LDA predicts that the (010) surface of Y3RhNi (P21/m) (3.9 Å film) (remark: doubtful: it includes the strain energy of another functional's geometry) has a surface energy per unit area of 1.37 J m-2.
HSE06 gives the (001) surface of Rh4InSe8 (F-43m) (15.8 Å film) (remark: doubtful: it includes the strain energy of another functional's geometry) a surface energy per unit area of 0.32 J m-2.
PBEsol gives Ca4N2ClI (11-20) (R-3m) (d_slab = 9.2 Å) a surface energy per unit area of 0.82 J m-2.
optB86b-vdW gives the (001) surface of B20 PtAl (P213) (9.7 Å film) (remark: doubtful: it includes the strain energy of another functional's geometry) a surface energy per unit area of 1.70 J m-2.
MS-B86bl gives Ca3Mg4Y2 (0001) (P-3m1) (d_slab = 10.2 Å) (remark: doubtful: it includes the strain energy of another functional's geometry) a surface energy per unit area of 0.47 J m-2.
PET-OMAD-S (machine-learned potential) predicts that RbK2Cl3 (010) (Immm) (d_slab = 9.5 Å) has a surface energy per unit area of 0.12 J m-2.
HSE06 predicts that HfCoSi (100) (I4/mmm) (d_slab = 9.2 Å) (remark: doubtful: it includes the strain energy of another functional's geometry) has a surface energy per unit area of 2.68 J m-2.
HSE06 gives Pt3S2Se2Te2 (010) (Cm) (d_slab = 7.7 Å) (remark: doubtful: it includes the strain energy of another functional's geometry) a surface energy per unit area of 0.91 J m-2.
LDA gives Ti6CoCu5 (001) (C2/m) (d_slab = 18.9 Å) (remark: doubtful: it includes the strain energy of another functional's geometry) a surface energy per unit area of 2.32 J m-2.
BLYP predicts that RuGeSi (100) (P4/nmm) (d_slab = 10.2 Å) has a surface energy per unit area of 0.65 J m-2.
PET-MAD-S 1.6 (machine-learned potential) gives Zr3S (010) (Cmcm) (d_slab = 15.0 Å) a surface energy per unit area of 1.72 J m-2.
r²SCAN gives Sc4ZrRu5 (110) (P4/mmm) (d_slab = 9.0 Å) a surface energy per unit area of 2.14 J m-2.